Within rVV10, PNO2F6 (C2/m) is found to have a Voigt–Reuss–Hill shear modulus of 8.91 GPa, an E<sub>VRH</sub> of 23.25 GPa and an isotropic Poisson ratio (VRH) of 0.305.
Within PET-OMAD-S (machine-learned potential), Nb<sub>4</sub>C<sub>2</sub>SiSn (P-6m2, no. 187) is found to have a Voigt–Reuss–Hill shear modulus of 88.43 GPa, an E<sub>VRH</sub> of 227.1 GPa, a c<sub>11</sub> of 267.2 GPa, a c<sub>12</sub> of 113.3 GPa, a c<sub>13</sub> of 138.0 GPa and a c<sub>33</sub> of 267.5 GPa.
Within PBEsol, intermetallic VMnAl<sub>2</sub> (F-43m, no. 216) is found to have a Voigt–Reuss–Hill shear modulus of 62.55 GPa, an E<sub>VRH</sub> of 168.0 GPa, a c<sub>11</sub> of 226.4 GPa, a c<sub>12</sub> of 154.5 GPa and a c<sub>44</sub> of 90.66 GPa.
Hf2SSe3 (C2/m) was studied in PET-MAD-S 1.6+D3(BJ) (machine-learned potential), where its Voigt–Reuss–Hill shear modulus equals 22.95 GPa, its E<sub>VRH</sub> equals 56.11 GPa and its isotropic Poisson ratio (VRH) equals 0.222.
Within PET-OMAD-S (machine-learned potential), intermetallic Ta<sub>2</sub>NbV<sub>3</sub> (R-3m, no. 166) is found to have a Voigt–Reuss–Hill shear modulus of 43.39 GPa, an E<sub>VRH</sub> of 120.4 GPa, a highest Gamma-point phonon wavenumber of the calculated cell of 368.0 cm^-1, an alloy formation enthalpy from the Fd-3m parent compounds TaV<sub>2</sub> and TaNb<sub>2</sub> of 28.61 meV/atom, an isotropic Poisson ratio (VRH) of 0.388 and a longitudinal wave velocity of the polycrystalline aggregate of 4.659 km s⁻¹.
Hg7S6Se (R3m) was studied in Stillinger-Weber (force field), where its Voigt–Reuss–Hill shear modulus equals 23.30 GPa, its E<sub>VRH</sub> equals 62.53 GPa, its c<sub>11</sub> equals 100.0 GPa, its c<sub>12</sub> equals 50.68 GPa, its c<sub>13</sub> equals 46.90 GPa and its c<sub>33</sub> equals 103.3 GPa.
Within PET-OMat-S (machine-learned potential), niobium tungsten molybdenum silicide (NbWMo<sub>2</sub>Si<sub>8</sub>) (Pmmm, no. 47) is found to have a Voigt–Reuss–Hill shear modulus of 155.4 GPa, an E<sub>VRH</sub> of 369.2 GPa, an isotropic Poisson ratio (VRH) of 0.188, a longitudinal wave velocity of the polycrystalline aggregate of 7.654 km s⁻¹, a transverse sound velocity v<sub>t</sub> of the polycrystalline aggregate of 4.745 km s⁻¹ and a Debye temperature from elastic wave velocities of 647.8 K.
scandium sesquisulfide (Immm, no. 71) was studied in PET-OMAD-S (machine-learned potential), where its Voigt–Reuss–Hill shear modulus equals 30.08 GPa, its E<sub>VRH</sub> equals 71.79 GPa, its isotropic Poisson ratio (VRH) equals 0.193, its longitudinal wave velocity of the polycrystalline aggregate equals 5.147 km s⁻¹, its transverse sound velocity v<sub>t</sub> of the polycrystalline aggregate equals 3.174 km s⁻¹ and its Debye temperature from elastic wave velocities equals 379.7 K.
zirconium hafnium nitride (Zr<sub>3</sub>HfN<sub>2</sub>) (Amm2, no. 38) was studied in PET-MAD-S 1.6 (machine-learned potential), where its Voigt–Reuss–Hill shear modulus equals 76.39 GPa, its E<sub>VRH</sub> equals 198.1 GPa, its isotropic Poisson ratio (VRH) equals 0.297, its longitudinal wave velocity of the polycrystalline aggregate equals 5.625 km s⁻¹, its transverse sound velocity v<sub>t</sub> of the polycrystalline aggregate equals 3.025 km s⁻¹ and its Debye temperature from elastic wave velocities equals 399.7 K.
intermetallic Ni<sub>4</sub>PdPt<sub>3</sub> (I4/mmm, no. 139) was studied in PET-OMat-S (machine-learned potential), where its Voigt–Reuss–Hill shear modulus equals 80.35 GPa, its E<sub>VRH</sub> equals 213.0 GPa, its c<sub>11</sub> equals 325.8 GPa, its c<sub>12</sub> equals 130.7 GPa, its c<sub>13</sub> equals 168.3 GPa and its c<sub>33</sub> equals 248.3 GPa.
intermetallic SrPd<sub>2</sub>Al (P6<sub>3</sub>/mmc, no. 194) was studied in SevenNet-l3i5 (machine-learned potential), where its Voigt–Reuss–Hill shear modulus equals 22.18 GPa, its E<sub>VRH</sub> equals 59.71 GPa, its c<sub>11</sub> equals 112.4 GPa, its c<sub>12</sub> equals 60.52 GPa, its c<sub>13</sub> equals 44.06 GPa and its c<sub>33</sub> equals 77.46 GPa.
ZnAsP (I2<sub>1</sub>2<sub>1</sub>2<sub>1</sub>, no. 24) was studied in MACE-MPA-0 (machine-learned potential), where its Voigt–Reuss–Hill shear modulus equals 25.33 GPa, its E<sub>VRH</sub> equals 63.76 GPa, its isotropic Poisson ratio (VRH) equals 0.258, its longitudinal wave velocity of the polycrystalline aggregate equals 4.152 km s⁻¹, its transverse sound velocity v<sub>t</sub> of the polycrystalline aggregate equals 2.370 km s⁻¹ and its Debye temperature from elastic wave velocities equals 284.1 K.